{"compound": "the reaction Ir(C2H4)2(acac)* → Ir(C2H4)2* + acac* on Ir(111)", "system": "acac: acetylacetonate", "method": "r2SCAN+rVV10//rev-vdW-DF2", "remark": "the same calculation in rev-vdW-DF2 missed its lab check; it probably has a faster way to split; DFT didn't follow the whole path", "forward barrier E_a,fwd, referenced to the adsorbed reactant [eV]": 0.47, "apparent activation energy relative to the gas-phase reactant [eV]": -2.59}
{"compound": "CH₃CHC(ads) → CH₂CHC(ads) + H(ads) on NiSi(111) with mixed Ni/Si termination", "method": "r2SCAN+rVV10//rev-vdW-DF2", "remark": "the same calculation in rev-vdW-DF2 missed its lab check", "forward barrier E_a,fwd, referenced to the adsorbed reactant [eV]": 1.32}
{"compound": "surface decomposition of SiHF₂* to SiF₂* + H* on the Si termination of TaSi₂(101̄2)", "method": "rev-vdW-DF2", "remark": "this method missed its lab check", "forward barrier E_a,fwd, referenced to the adsorbed reactant [eV]": 0.34}
{"compound": "the reaction Ru(CH3NC(CH3)NCH2)(Me-amd)(CO)2* → Ru(Me-amd)(CO)2* + CH3NC(CH3)NCH2* on Ru(10-15)", "system": "Me-amd: N,N'-dimethylacetamidinate", "method": "optB88-vdW//rev-vdW-DF2", "remark": "the same calculation in rev-vdW-DF2 missed its lab check; further bonds break past the saddle", "forward barrier E_a,fwd, referenced to the adsorbed reactant [eV]": 0.36}